First-principles data

DD-PBE0 on HSE06 geometries predicts that a nitrogen–nitrogen defect pair (N_O–N_O) in A-lanthanum oxide (charge +1, spin 1/2, on the O site with 6 La at a mean 2.73 Å and the O site with 4 La at a mean 2.39 Å, about Cs symmetry, nucleus: La with 2 N at 2.34 to 2.70 Å and 5 O at 2.35 to 3.01 Å, 2.7 Å from the atom with the most spin, mean of 2 alike) (remark: this charge is never the stable one; the isotropic part lacks core polarization) has an isotropic HFCC for lanthanum-139 of -2.40 MHz and an axial component T of the ¹³⁹La A-tensor (A∥ = a_iso + 2T) of 4.78 MHz.

rev-vdW-DF2 gives the reaction Ti(N(CH3)2)3(Cp)* → Ti(CH3NCH2)(N(CH3)2)2(Cp)* + H* on Si-terminated C54-TiSi2(111) precovered with 8.8 Si per nm² (1.82 nm² cell) (remark: the barrier may be too high, as the path starts above the reactants' lowest state; the search may have missed a lower arrangement of the layer) a C-H bond length in the transition state (breaking bond) of 1.66 Å, an absolute value of the transition-state imaginary frequency, frozen slab of 312 1/cm, a total net Bader charge of the adsorbed species in the TS geometry of 0.01 e and a zero-point vibrational energy correction to the forward reaction barrier of -0.18 eV.

HSE06//r²SCAN+rVV10 predicts that the removal of one surface atom as GeI2(g) on initially bare Ge(100), with buckled dimers (p(2×2)), after adsorbing 1.6 I per nm² (1.28 nm² cell) (remark: not checked against measurements; an upper bound) has a ΔE_removal at the most favorable site found, with any ligands drawn from the surface of 3.74 eV.

DD-RSH-CAM predicts that zinc at an interstitial site (Zn_i) in cubic ordered AlSb0.75As0.25 (space group P-43m) (an ordered alloy) (remark: a lower state may be missing; this method missed its lab check on levels) has a ZPL energy for hole capture by the 0 charge state of 0.81 eV, a reorganization energy for hole capture by the q = 0 defect of 0.05 eV, an emission peak energy for radiative hole capture in charge state 0 of 0.76 eV and a full width at half maximum of the emission band at 300 K for hole capture at charge 0 of 0.12 eV.

HSE06-D3(BJ)//r²SCAN+rVV10 gives the etch step (*Si)3SiCl + HF(g) → (*Si)2SiClF + *SiH (HF breaking the Si-Si back bond) on Si(111) with a monolayer of H (one on each outermost Si atom) (1.15 nm² cell) (remark: not checked against measurements; other bonds change too) a relative energy of the product (separated reactants = 0) of -0.06 eV.

DD-PBE0 on HSE06 geometries gives Fe on Ga's site next to Zn on Ga's site in β-Ga2O3 (space group C2/m) (charge +2, spin 3, on the Ga site with 4 O at a mean 1.84 Å and the Ga site with 6 O at a mean 2.00 Å, about C1 symmetry, nucleus: Fe with 6 O at 1.78 to 2.16 Å, part of the defect and with the most spin) (remark: transition-metal guests' couplings missed their lab check; the ground state is unsure; the orbital term is left out, and may be large) an isotropic hyperfine constant a of iron-57 of -11.2 MHz and a ⁵⁷Fe dipolar hyperfine parameter A_dip (A∥ = A_iso + 2A_dip) of 2.33 MHz.

optB88-vdW on rev-vdW-DF2 geometries predicts that an ordered monolayer of the thiol C11H25NS (R-SH → RS* + ½ H2, R = 11-aminoundecyl) on bare Ag(111) (4.63 molecules per nm², 1 per cell) (remark: not checked against measurements; noisy by about 0.05 eV) has a work function of the surface without the monolayer of 4.80 eV.

PBEsol gives site-exchange disorder in orthorhombic titanium monosilicide (space group Pnma) (long-range order parameter 0.75, where 1 is ordered and 0 random, begun with parallel moments) (remark: the lattice partly rebuilt itself on relaxing; a cell changed shape, which a film might not allow; relaxed without spin) a typical nearest-neighbor distance d(Si–Si) of 2.39 Å, a typical d_NN(Si→Ti) of 2.52 Å and a typical nearest-neighbor distance d(Ti–Ti) of 2.91 Å.